hydrogen interstitial defect in a-In-Sc-O, In/Sc = 5/1, averaged over sites by hybrid DFT (HSE06) (remark: a learned potential made the glass; probably too shallow; leaves out levels buried in the valence band, so may be too shallow) -> EKS(H, occupied) − EC at charge state -1 -2.03 eV